r2SCAN predicts that MgIr4Al3 in P4/mmm has an electrical resistivity due to phonon scattering at 300 K in the direction of highest conductivity, calculated with r²SCAN of 1.57 μΩ-cm.

r2SCAN predicts that CrB-type niobium monoboride has an electrical resistivity due to phonon scattering at 300 K in the direction of highest conductivity, calculated with r²SCAN of 8.37 μΩ-cm, a resistivity ratio of the least conductive to the most conductive direction at the r2SCAN level of 1.53, a r2SCAN electron-phonon resistivity at 77 K in the Ziman approximation of 0.62 μΩ-cm, a r2SCAN phonon-limited TCR at 300 K of 0.46 % per K, a Drude relaxation time at 300 K (r2SCAN) of 21.0 fs and an unscreened plasma frequency ω_p from the r²SCAN functional of 4.90 eV.

r2SCAN predicts that ScCuSn in P63mc has an electrical resistivity due to phonon scattering at 300 K in the direction of highest conductivity, calculated with r²SCAN of 16.57 μΩ-cm, a resistivity ratio of the least conductive to the most conductive direction at the r2SCAN level of 2.92, a r2SCAN electron-phonon resistivity at 77 K in the Ziman approximation of 3.09 μΩ-cm, a r2SCAN phonon-limited TCR at 300 K of 0.366 % per K, a Drude relaxation time at 300 K (r2SCAN) of 58.8 fs and an unscreened plasma frequency ω_p from the r²SCAN functional of 1.98 eV.

r2SCAN gives LaCoBN in P4/nmm an electrical resistivity due to phonon scattering at 300 K in the direction of highest conductivity, calculated with r²SCAN of 31.06 μΩ-cm.

r2SCAN predicts that La2PSe in R-3m has an electrical resistivity due to phonon scattering at 300 K in the direction of highest conductivity, calculated with r²SCAN of 20.16 μΩ-cm, a resistivity ratio of the least conductive to the most conductive direction at the r2SCAN level of 1.19, a r2SCAN electron-phonon resistivity at 77 K in the Ziman approximation of 3.45 μΩ-cm, a r2SCAN phonon-limited TCR at 300 K of 0.361 % per K, a Drude relaxation time at 300 K (r2SCAN) of 14.3 fs and an unscreened plasma frequency ω_p from the r²SCAN functional of 4.01 eV.

r2SCAN gives Sc3As2Te in P-3m1, trigonal an electrical resistivity due to phonon scattering at 300 K in the direction of highest conductivity, calculated with r²SCAN of 14.86 μΩ-cm, a resistivity ratio of the least conductive to the most conductive direction at the r2SCAN level of 3.64, a r2SCAN electron-phonon resistivity at 77 K in the Ziman approximation of 2.25 μΩ-cm, a r2SCAN phonon-limited TCR at 300 K of 0.38 % per K, a Drude relaxation time at 300 K (r2SCAN) of 24.1 fs and an unscreened plasma frequency ω_p from the r²SCAN functional of 3.22 eV.

r2SCAN gives ScCd3 in P63/mmc, hexagonal an electrical resistivity due to phonon scattering at 300 K in the direction of highest conductivity, calculated with r²SCAN of 18.70 μΩ-cm, a resistivity ratio of the least conductive to the most conductive direction at the r2SCAN level of 1.02, a r2SCAN electron-phonon resistivity at 77 K in the Ziman approximation of 3.53 μΩ-cm, a r2SCAN phonon-limited TCR at 300 K of 0.351 % per K, a Drude relaxation time at 300 K (r2SCAN) of 13.0 fs and an unscreened plasma frequency ω_p from the r²SCAN functional of 4.47 eV.

r2SCAN predicts that MgZrGa2 in P4/mmm, tetragonal has an electrical resistivity due to phonon scattering at 300 K in the direction of highest conductivity, calculated with r²SCAN of 8.31 μΩ-cm, a resistivity ratio of the least conductive to the most conductive direction at the r2SCAN level of 1.19, a r2SCAN electron-phonon resistivity at 77 K in the Ziman approximation of 1.33 μΩ-cm, a r2SCAN phonon-limited TCR at 300 K of 0.367 % per K, a Drude relaxation time at 300 K (r2SCAN) of 17.4 fs and an unscreened plasma frequency ω_p from the r²SCAN functional of 5.51 eV.

r2SCAN gives CaCu4In in F-43m, cubic an electrical resistivity due to phonon scattering at 300 K in the direction of highest conductivity, calculated with r²SCAN of 14.54 μΩ-cm.

r2SCAN predicts that Cu3Au-type TiZn3 has an electrical resistivity due to phonon scattering at 300 K in the direction of highest conductivity, calculated with r²SCAN of 18.83 μΩ-cm, a resistivity ratio of the least conductive to the most conductive direction at the r2SCAN level of 1, a r2SCAN electron-phonon resistivity at 77 K in the Ziman approximation of 2.69 μΩ-cm, a r2SCAN phonon-limited TCR at 300 K of 0.37 % per K, a Drude relaxation time at 300 K (r2SCAN) of 10.1 fs and an unscreened plasma frequency ω_p from the r²SCAN functional of 5.08 eV.

r2SCAN predicts that Li2MgAu in F-43m, cubic has an electrical resistivity due to phonon scattering at 300 K in the direction of highest conductivity, calculated with r²SCAN of 11.77 μΩ-cm, a resistivity ratio of the least conductive to the most conductive direction at the r2SCAN level of 1, a r2SCAN electron-phonon resistivity at 77 K in the Ziman approximation of 2.12 μΩ-cm, a r2SCAN phonon-limited TCR at 300 K of 0.365 % per K, a Drude relaxation time at 300 K (r2SCAN) of 8.3 fs and an unscreened plasma frequency ω_p from the r²SCAN functional of 7.06 eV.

r2SCAN gives CaMgAg2 in Fm-3m, cubic an electrical resistivity due to phonon scattering at 300 K in the direction of highest conductivity, calculated with r²SCAN of 14.98 μΩ-cm, a resistivity ratio of the least conductive to the most conductive direction at the r2SCAN level of 1, an electron-phonon resistivity at 77 K in the Ziman approximation of 3.36 μΩ-cm, a r2SCAN phonon-limited TCR at 300 K of 0.34 % per K, a Drude relaxation time at 300 K (r2SCAN) of 7.6 fs and an unscreened plasma frequency ω_p from the r²SCAN functional of 6.56 eV.

r2SCAN predicts that LaPd2Pt in P4/mmm has an electrical resistivity due to phonon scattering at 300 K in the direction of highest conductivity, calculated with r²SCAN of 7.39 μΩ-cm, a resistivity ratio of the least conductive to the most conductive direction at the r2SCAN level of 1.32, a r2SCAN electron-phonon resistivity at 77 K in the Ziman approximation of 1.80 μΩ-cm, a r2SCAN phonon-limited TCR at 300 K of 0.35 % per K, an electron momentum relaxation time at 300 K (Drude model) of 25.5 fs and an unscreened plasma frequency ω_p from the r²SCAN functional of 4.67 eV.

r2SCAN gives Pt2CuZn in Fm-3m, cubic an electrical resistivity due to phonon scattering at 300 K in the direction of highest conductivity, calculated with r²SCAN of 2.51 μΩ-cm, a resistivity ratio of the least conductive to the most conductive direction at the r2SCAN level of 1, a r2SCAN electron-phonon resistivity at 77 K in the Ziman approximation of 0.48 μΩ-cm, a r2SCAN phonon-limited TCR at 300 K of 0.351 % per K, a Drude relaxation time at 300 K (r2SCAN) of 55.8 fs and an unscreened plasma frequency ω_p from the r²SCAN functional of 5.91 eV.

r2SCAN predicts that Pd3TlInS2 in R-3m, rhombohedral has an electrical resistivity due to phonon scattering at 300 K in the direction of highest conductivity, calculated with r²SCAN of 38.39 μΩ-cm, a resistivity ratio of the least conductive to the most conductive direction at the r2SCAN level of 1.39, a r2SCAN electron-phonon resistivity at 77 K in the Ziman approximation of 8.31 μΩ-cm, a r2SCAN phonon-limited TCR at 300 K of 0.35 % per K, an electron momentum relaxation time at 300 K (Drude model) of 19.0 fs and an unscreened plasma frequency ω_p from the r²SCAN functional of 2.46 eV.

r2SCAN gives Ti4InC2S in P-6m2, hexagonal an electrical resistivity due to phonon scattering at 300 K in the direction of highest conductivity, calculated with r²SCAN of 14.06 μΩ-cm, a resistivity ratio of the least conductive to the most conductive direction at the r2SCAN level of 2.47, a r2SCAN electron-phonon resistivity at 77 K in the Ziman approximation of 1.41 μΩ-cm, a r2SCAN phonon-limited TCR at 300 K of 0.44 % per K, a Drude relaxation time at 300 K (r2SCAN) of 33.6 fs and an unscreened plasma frequency ω_p from the r²SCAN functional of 2.88 eV.

r2SCAN predicts that rock-salt lanthanum monosulfide in Fm-3m, cubic has an electrical resistivity due to phonon scattering at 300 K in the direction of highest conductivity, calculated with r²SCAN of 17.19 μΩ-cm, a resistivity ratio of the least conductive to the most conductive direction at the r2SCAN level of 1, a r2SCAN electron-phonon resistivity at 77 K in the Ziman approximation of 3.02 μΩ-cm, a r2SCAN phonon-limited TCR at 300 K of 0.36 % per K, a Drude relaxation time at 300 K (r2SCAN) of 8.4 fs and an unscreened plasma frequency ω_p from the r²SCAN functional of 5.82 eV.

r2SCAN predicts that Ti2SbS in P63/mmc, hexagonal has an electrical resistivity due to phonon scattering at 300 K in the direction of highest conductivity, calculated with r²SCAN of 32.19 μΩ-cm, a resistivity ratio of the least conductive to the most conductive direction at the r2SCAN level of 1.02, a r2SCAN electron-phonon resistivity at 77 K in the Ziman approximation of 3.81 μΩ-cm, a r2SCAN phonon-limited TCR at 300 K of 0.38 % per K, an electron momentum relaxation time at 300 K (Drude model) of 11.1 fs and an unscreened plasma frequency ω_p from the r²SCAN functional of 3.68 eV.

r2SCAN gives YHg3 in P63/mmc, hexagonal an electrical resistivity due to phonon scattering at 300 K in the direction of highest conductivity, calculated with r²SCAN of 26.44 μΩ-cm.

r2SCAN predicts that fluorite-type PtGa2 in Fm-3m, cubic has an electrical resistivity due to phonon scattering at 300 K in the direction of highest conductivity, calculated with r²SCAN of 10.87 μΩ-cm, a resistivity ratio of the least conductive to the most conductive direction at the r2SCAN level of 1, a r2SCAN electron-phonon resistivity at 77 K in the Ziman approximation of 2.21 μΩ-cm, a r2SCAN phonon-limited TCR at 300 K of 0.35 % per K, a Drude relaxation time at 300 K (r2SCAN) of 6.3 fs and an unscreened plasma frequency ω_p from the r²SCAN functional of 8.47 eV.

r2SCAN predicts that ZrGeAs in P4/nmm, tetragonal has an electrical resistivity due to phonon scattering at 300 K in the direction of highest conductivity, calculated with r²SCAN of 14.46 μΩ-cm, a resistivity ratio of the least conductive to the most conductive direction at the r2SCAN level of 6.87, a r2SCAN electron-phonon resistivity at 77 K in the Ziman approximation of 2.88 μΩ-cm, a r2SCAN phonon-limited TCR at 300 K of 0.366 % per K, a Drude relaxation time at 300 K (r2SCAN) of 9.4 fs and an unscreened plasma frequency ω_p from the r²SCAN functional of 5.07 eV.

r2SCAN gives molybdenum phosphide in P-6m2, hexagonal an electrical resistivity due to phonon scattering at 300 K in the direction of highest conductivity, calculated with r²SCAN of 9.09 μΩ-cm.

r2SCAN predicts that NiZn in I41/amd has an electrical resistivity due to phonon scattering at 300 K in the direction of highest conductivity, calculated with r²SCAN of 5.89 μΩ-cm, a resistivity ratio of the least conductive to the most conductive direction at the r2SCAN level of 1.04, a r2SCAN electron-phonon resistivity at 77 K in the Ziman approximation of 0.94 μΩ-cm, a r2SCAN phonon-limited TCR at 300 K of 0.36 % per K, an electron momentum relaxation time at 300 K (Drude model) of 20.7 fs and an unscreened plasma frequency ω_p from the r²SCAN functional of 6.24 eV.

r2SCAN predicts that Re3N in P-6m2, hexagonal has an electrical resistivity due to phonon scattering at 300 K in the direction of highest conductivity, calculated with r²SCAN of 11.02 μΩ-cm.

r2SCAN gives B2 osmium monosilicide an electrical resistivity due to phonon scattering at 300 K in the direction of highest conductivity, calculated with r²SCAN of 4.63 μΩ-cm, a resistivity ratio of the least conductive to the most conductive direction at the r2SCAN level of 1, an electron-phonon resistivity at 77 K in the Ziman approximation of 0.75 μΩ-cm, a r2SCAN phonon-limited TCR at 300 K of 0.37 % per K, a Drude relaxation time at 300 K (r2SCAN) of 27.3 fs and an unscreened plasma frequency ω_p from the r²SCAN functional of 6.22 eV.

r2SCAN predicts that Li3WAl4 in Im-3m, cubic has an electrical resistivity due to phonon scattering at 300 K in the direction of highest conductivity, calculated with r²SCAN of 24.97 μΩ-cm, a resistivity ratio of the least conductive to the most conductive direction at the r2SCAN level of 1, a r2SCAN electron-phonon resistivity at 77 K in the Ziman approximation of 3.66 μΩ-cm, a r2SCAN phonon-limited TCR at 300 K of 0.376 % per K, a Drude relaxation time at 300 K (r2SCAN) of 7.3 fs and an unscreened plasma frequency ω_p from the r²SCAN functional of 5.17 eV.

r2SCAN predicts that D03 YMg3 has an electrical resistivity due to phonon scattering at 300 K in the direction of highest conductivity, calculated with r²SCAN of 13.65 μΩ-cm, a resistivity ratio of the least conductive to the most conductive direction at the r2SCAN level of 1, a r2SCAN electron-phonon resistivity at 77 K in the Ziman approximation of 2.29 μΩ-cm, a r2SCAN phonon-limited TCR at 300 K of 0.36 % per K, a Drude relaxation time at 300 K (r2SCAN) of 16.3 fs and an unscreened plasma frequency ω_p from the r²SCAN functional of 4.69 eV.

r2SCAN predicts that TiMoTc2 in Fm-3m, cubic has an electrical resistivity due to phonon scattering at 300 K in the direction of highest conductivity, calculated with r²SCAN of 10.48 μΩ-cm, a resistivity ratio of the least conductive to the most conductive direction at the r2SCAN level of 1, a r2SCAN electron-phonon resistivity at 77 K in the Ziman approximation of 1.03 μΩ-cm, a r2SCAN phonon-limited TCR at 300 K of 0.39 % per K, an electron momentum relaxation time at 300 K (Drude model) of 25.5 fs and an unscreened plasma frequency ω_p from the r²SCAN functional of 4.28 eV.

r2SCAN predicts that ScRh2In in Fm-3m, cubic has an electrical resistivity due to phonon scattering at 300 K in the direction of highest conductivity, calculated with r²SCAN of 8.82 μΩ-cm, a resistivity ratio of the least conductive to the most conductive direction at the r2SCAN level of 1, a r2SCAN electron-phonon resistivity at 77 K in the Ziman approximation of 1.32 μΩ-cm, a r2SCAN phonon-limited TCR at 300 K of 0.36 % per K, an electron momentum relaxation time at 300 K (Drude model) of 56.4 fs and an unscreened plasma frequency ω_p from the r²SCAN functional of 3.14 eV.

r2SCAN gives ThIn3 in Pm-3m an electrical resistivity due to phonon scattering at 300 K in the direction of highest conductivity, calculated with r²SCAN of 9.44 μΩ-cm, a resistivity ratio of the least conductive to the most conductive direction at the r2SCAN level of 1, a r2SCAN electron-phonon resistivity at 77 K in the Ziman approximation of 1.98 μΩ-cm, a r2SCAN phonon-limited TCR at 300 K of 0.34 % per K, a Drude relaxation time at 300 K (r2SCAN) of 12.3 fs and an unscreened plasma frequency ω_p from the r²SCAN functional of 6.50 eV.

r2SCAN gives C15 CaAl2 in Fd-3m, cubic an electrical resistivity due to phonon scattering at 300 K in the direction of highest conductivity, calculated with r²SCAN of 10.13 μΩ-cm, a resistivity ratio of the least conductive to the most conductive direction at the r2SCAN level of 1, a r2SCAN electron-phonon resistivity at 77 K in the Ziman approximation of 1.00 μΩ-cm, a r2SCAN phonon-limited TCR at 300 K of 0.39 % per K, a Drude relaxation time at 300 K (r2SCAN) of 13.4 fs and an unscreened plasma frequency ω_p from the r²SCAN functional of 6.01 eV.

r2SCAN predicts that NbSiSb in P4/nmm, tetragonal has an electrical resistivity due to phonon scattering at 300 K in the direction of highest conductivity, calculated with r²SCAN of 17.21 μΩ-cm, a resistivity ratio of the least conductive to the most conductive direction at the r2SCAN level of 1.34, a r2SCAN electron-phonon resistivity at 77 K in the Ziman approximation of 2.13 μΩ-cm, a r2SCAN phonon-limited TCR at 300 K of 0.39 % per K, a Drude relaxation time at 300 K (r2SCAN) of 45.7 fs and an unscreened plasma frequency ω_p from the r²SCAN functional of 2.39 eV.